pyrite platinum diphosphide, Te substitutional on P, substitution level 1/32 by r²SCAN -> ΔE_sub 2.61 eV
triclinic BiY6As2S3 in P-1, #2, neutral vacancy on the S sublattice (site 2 of 2), 36-site supercell by HISS -> N(E) within ~0.4 eV of EF 0.296 states/eV per atom
hexagonal W3TaN4(11-20) surface in P-6m2, #187, d_slab = 4.3 Å by r²SCAN -> γ_surf 2.38 J/m²
tetragonal CdMgSi2P4 in I-4, #82, Zn substitutional on Cd, substitution level 1/4 by HSE06 -> calculated largest eigenvalue gap in the neighborhood of the Fermi level 2.064 eV, calculated E_LUMO − E_HOMO 2.064 eV
tetragonal GaZnMn2 in P4/mmm, #123, Al substitutional on Ga, substitution level 1/8 by PBEsol+DMFT -> maximum long-time d-shell magnetic moment in the paramagnetic phase 2.995 Bohr magnetons, max. instantaneous d moment 3.267 Bohr magnetons
tetragonal RhCaAsF in P4/nmm, #129 by HISS -> N(E) within ~0.2 eV of EF 0.315 states/eV per atom
tetragonal Al4ZnFe3 in P4/mmm, #123, neutral Al-on-Fe antisite (site 1 of 3), 32-site supercell by PBEsol+DMFT -> maximum long-time d-shell magnetic moment in the paramagnetic phase 1.118 Bohr magnetons, max. instantaneous d moment 1.941 Bohr magnetons
hexagonal WO3 in P6/mmm, Mn substituting for W, 16.7% Mn by r²SCAN -> unit cell dimension a 7.343 Å, c lattice constant 3.782 Å, mean dopant-site bond length (CN = 6) 1.869 Å, relative change in volume per atom -1.770 %
orthorhombic Ag3GeS4(0 1 0) surface in Pmn2_1, #31, d_slab = 13.6 Å by HSE06 -> vacuum work function 6.38 eV
triclinic In2SiO5 in P-1, #2, Mg substitutional on In (site 4 of 4), substitution level 1/8 by r²SCAN -> unit cell dimension a 6.248 Å, cell parameter along the b axis 7.647 Å, c lattice constant 8.621 Å, mean dopant-site bond length (CN = 6) 2.122 Å, relative change in volume per atom -1.178 %
tetragonal Al2GaFe3 in P4/mmm, #123 by PBEsol -> unit cell dimension a 2.850 Å, c lattice constant 8.525 Å, density ρ 6.981 g/cc, ⟨dNN⟩ 2.457 Å, shortest interatomic distance 2.457 Å
tetragonal Al4Cu2Fe in I4/mmm, #139 by r²SCAN -> N(E) within ~0.4 eV of EF 0.456 states/eV per atom
orthorhombic LiH2OCl in Pmma, #51, N substitutional on O, substitution level 1/8 by r2SCAN+rVV10 -> ΔE_sub 4.38 eV
trigonal Ag3Rh2Mg4(10-10) surface in P-3m1, #164, d_slab = 11.5 Å by mBEEF -> N(E) within ~0.2 eV of EF 0.374 states/eV per atom
VPt12Au3 in P4/mmm, neutral Pt vacancy (site 2 of 5), 32-atom cell, from the pure elements by PBEsol -> ΔEf 0.91 eV
tetragonal NbLa2O5 in I4/m, #87, Fe substitutional on Nb, substitution level 1/4 by EV93 -> calculated largest eigenvalue gap in the neighborhood of the Fermi level 1.461 eV, calculated E_LUMO − E_HOMO 1.461 eV
D023 MgAg3 in I4/mmm, (100) surface, 10.2 Å film by SCAN+rVV10 (remark: doubtful) -> N(E) within ~0.2 eV of EF 0.363 states/eV per atom
monoclinic ZnHg4Cd3S8 in Pm, #6, neutral Cu interstitial, pure-element reservoirs, 32-atom supercell by PBEsol -> ΔEf 1.43 eV
monoclinic La4SbN2 in P2_1/m, #11, neutral vacancy on the Sb sublattice, pure-element reservoirs, 28-atom supercell by HSE06 (remark: doubtful: it includes the strain energy of another functional's geometry) -> ΔEf 3.78 eV
orthorhombic InAgCa2(1 1 0) surface in Pmma, #51, d_slab = 9.1 Å by MS1 -> N(E) within ~0.2 eV of EF 0.705 states/eV per atom
orthorhombic Al5Ru6Ti(0 1 0) surface in Cmmm, #65, d_slab = 19.0 Å by r²SCAN -> ⟨dNN⟩ 2.573 Å, height difference between the highest and lowest nuclei in the film 16.90 Å, shortest interatomic distance 2.550 Å
monoclinic TaZr3Se8 in C2/m, #12 by r2SCAN+D3(BJ) -> N(E) within ~0.4 eV of EF 0.305 states/eV per atom
tetragonal potassium ferrite (KFeO2) in I-42d, #122, Co substitutional on Fe, substitution level 1/8 by HSE06 -> ΔE_sub 1.20 eV
rhombohedral Cr3Ti3Si2 in R32, #155 by r²SCAN -> density ρ 5.593 g/cc, ⟨dNN⟩ 2.424 Å, unit cell dimension a 6.706 Å, c lattice constant 8.136 Å, average distance from Ti to its 14 nearest neighbors 2.754 Å, average distance from Cr to its 14 nearest neighbors 2.741 Å